{"formula": "silicon nitride wet-etch step in which aqueous H3O⁺ breaks the Si-N bond of the model cluster Si(NH2)F2-NH2 by acid hydrolysis", "case": "3 additional explicit water molecules, 1 M etchant, associative mechanism", "xc": "DLPNO-CCSD(T)/CBS//B3LYP-D4 plus ωB97M-V/SMD solvation", "remark": "this method missed its lab check; the change with temperature is unreliable; another path, with a much lower barrier, may be taken instead; ωB97M-V's Si-N barriers are far below those from measured etch rates", "log10 of the Eyring rate constant per bond (s⁻¹) at 80 °C and 1 M etchant": 3.6, "log10 of the Eyring rate constant per bond (s⁻¹) at 160 °C and 1 M etchant": 5.2}
{"formula": "the aqueous cleavage of the Si-O bond of SiF3-OSi(OH)2F (a cluster model of SiO2) by HF", "case": "3 further explicit waters, etchant at 1 mol/L, associative path", "xc": "ωB97M-V/C-PCM//B3LYP-D4", "remark": "this method missed its lab check; the change with temperature is unreliable", "log10 of the Eyring rate constant per bond (s⁻¹) at 80 °C and 1 M etchant": 6.6}
{"formula": "aqueous reaction of NH3 with Si(NH2)2F–NHSiH3 (a molecular model of silicon nitride) to cleave the Si–N linkage", "case": "3 additional explicit water molecules, 1 M etchant, associative mechanism", "xc": "LC-ωPBE-D3(BJ)/SMD//B3LYP-D4", "remark": "this method missed its lab check; the change with temperature is unreliable; probably overstates the barrier, as another protonated group would leave first; ωB97M-V's Si-N barriers are far below those from measured etch rates", "log10 of the Eyring rate constant per bond (s⁻¹) at 80 °C and 1 M etchant": -0.9}
{"formula": "cleavage of the Si–Ge bond by H3PO4 in water for the SiH2(GeH3)-GeH3 cluster model of SiGe", "case": "extra explicit H2O: 3, etchant: 1 mol/L, pathway: direct, no adduct", "xc": "LC-ωPBE-D3(BJ)/SMD//B3LYP-D4", "remark": "this method missed its lab check; the change with temperature is unreliable; ωB97M-V's barriers for Ge and SiGe are far above those from measured etch rates", "log10 of the Eyring rate constant per bond (s⁻¹) at 80 °C and 1 M etchant": -7.9, "log10 of the Eyring rate constant per bond (s⁻¹) at 160 °C and 1 M etchant": -5.9}